Computed values

formula, system, method, remark, result
Ru(cyclo[C(C(CH3)2)CHCHC(CH3)CHCH])(tmm) adsorbed on Ru(0001), tmm: trimethylenemethane, rev-vdW-DF2, this method missed its lab check, "formation energy (against Ru(s), CH4(g) and H2(g)) 10.10 eV"
"interstitial N2 molecule in InGaZnO4 (amorphous, low density, 4.75 g/cm³)", "at the edge of a void, where it stays intact as N2 at net charge 0, neither N attached to a metal, electron chemical potential at the CBM, N2 gas reservoir", HSE, a learned potential made the glass; not checked against measurements; without dispersion; one site in one model, formation energy (charge 0) -0.03 eV